DFT (r2SCAN) gives trigonal Ga1 In1 P2 (P3m1, no. 156) a lowest zone-center optical phonon frequency (negative if imaginary) of 66.16 cm⁻¹.

PBE+U predicts that monoclinic Co1 Mn4 Ni3 O12 (C2/m, no. 12) has a maximum local spin moment of 3.120 μ_B.